{"formula": "NaZr6C2(0001) slab", "sg": "R-3m", "xc": "DFT-r2SCAN", "E_surf [J/m^2]": 0.33}
{"formula": "Ag2CdGeTeSe3", "sg": "Cm", "xc": "DFT-HSE06", "theoretical band gap [eV]": 0.70}
{"formula": "Mg3TeSe2", "sg": "Cmcm", "xc": "DFT-HSE06", "theoretical band gap [eV]": 2.66}
{"formula": "BaAgTeF", "sg": "P4/nmm", "xc": "a search for surface states (r2SCAN+rVV10)", "theoretical part of the energy gap E_g taken up by surface states [eV]": 0.33, "theoretical in-gap extent of occupied surface states above the bulk VBM [eV]": 0.33, "theoretical extent of unoccupied surface states into the band gap [eV]": 0.00}